HSE06 gives Al on Sn's site next to Zn on Sn's site in rutile SnO2 in P42/mnm (in its lowest form at each charge) (remark: the pair may not be bound; the supercell may bias an open shell's anisotropy; not checked against measurements) a CTL (-2/-3) referenced to the valence band edge, cell volume changed hydrostatically by -1.5% of 2.168 eV, a CTL (-2/-3) referenced to the valence band edge, cell volume changed hydrostatically by +1.5% of 2.124 eV, an ε(-2/-3) − E<sub>VBM</sub> at -2% biaxial (001) strain of 2.166 eV, an ε(-2/-3) − E<sub>VBM</sub> at +2% biaxial (001) strain of 2.104 eV, an ε(-2/-3) − E<sub>VBM</sub> for the lowest-energy orientation under [100] uniaxial stress at -1% strain of 2.153 eV and an ε(-2/-3) − E<sub>VBM</sub> for the lowest-energy orientation under [100] uniaxial stress at +1% strain of 2.147 eV.
HSE06 on r²SCAN geometries predicts that a Ga atom (bonded to 4 O; 3.62 Å from the defect) at an O vacancy with one H 2.2 Å away (charge -1; as H on metal; the missing O was bonded to 1 Ga and 3 Zn; the metals nearest to the vacant site are Zn at 1.5 Å, Zn at 1.9 Å, Zn at 2.1 Å, Ga at 2.3 Å and Ga at 3.4 Å) in a-GaZnO (Ga:Zn = 1:1) (remark: such values missed their lab check; a learned potential made the glass; the structure isn't a minimum in HSE06; metals trap two of the electrons) has a ⁷¹Ga quadrupole coupling constant (C_Q) of 10.4 MHz.